DFT results

Compound	System	Method	Remark	Result
a regular Si-Si bond with added H near the interface of SiO2 on relaxed Si0.5Ge0.5(001)	0.7 Å into the Si0.5Ge0.5 from interface 2	HSE	one site in one model; not checked against measurements	ΔE_rxn for passivation at E_F = (E_C + E_V)/2 of Si0.5Ge0.5 (molecular H2 reservoir, negative = exothermic) 1.03 eV
P on Si's site with added H near the interface of SiO2 on Si(001) (model 3)	3.4 Å into the Si from interface 1	r²SCAN	one site in one model; not checked against measurements	passivation energy relative to H2 molecules (negative if exothermic) with the Fermi level at Si midgap 0.54 eV
V_O+H near the interface of the HfO2/SiO2/Si(001) stack	0.1 Å into amorphous SiO2 from interface 1, the upper Si(001) face against SiO2	r²SCAN	one site in one model; not checked against measurements	passivation energy relative to H2 molecules (negative if exothermic) with the Fermi level at Si midgap 0.66 eV
As vacancy decorated with 2 H near the interface of Al2O3 on an As-terminated In0.5Ga0.5As(001) substrate	1.1 Å deep in In0.5Ga0.5As, interface 1, top As-terminated In0.5Ga0.5As(001)/Al2O3 interface	HISS	one site in one model; not checked against measurements	ΔE_rxn for passivation at E_F = (E_C + E_V)/2 of In0.5Ga0.5As (molecular H2 reservoir, negative = exothermic) -0.63 eV